monoclinic SnSeTe (100) [C2/m, #12], film thickness 17.5 Å by rMGGAC => density of states within about 0.2 eV of the Fermi energy 0.207 states/eV per atom
tetragonal AuCu2SiS4 (100) [I-42m, #121], film thickness 13.4 Å by r²SCAN+SOC => density of states within about 0.2 eV of the Fermi energy 0.598 states/eV per atom
cubic MgRhCoSi (110) [F-43m, #216], film thickness 4.1 Å by PBEsol => density of states within about 0.2 eV of the Fermi energy 0.980 states/eV per atom
ZrIrSi [Pnma], (100) surface, 9.8 Å film by r2SCAN => density of states within about 0.2 eV of the Fermi energy 0.474 states/eV per atom
monoclinic Au4Cu2Zn3 (001) [C2/m, #12], film thickness 17.7 Å by PBEsol => density of states within about 0.2 eV of the Fermi energy 0.290 states/eV per atom
trigonal Pt2In3 (0001) [P-3m1, #164], film thickness 11.1 Å by r2SCAN => density of states within about 0.2 eV of the Fermi energy 0.308 states/eV per atom
monoclinic Ta2Mo2C3 (010) [C2/m, #12], film thickness 7.7 Å by r²SCAN+D3(BJ) => density of states within about 0.2 eV of the Fermi energy 0.481 states/eV per atom
trigonal Cu4Zn3Al2 (10-10) [P-3m1, #164], film thickness 10.8 Å by HSE06 => density of states within about 0.2 eV of the Fermi energy 0.272 states/eV per atom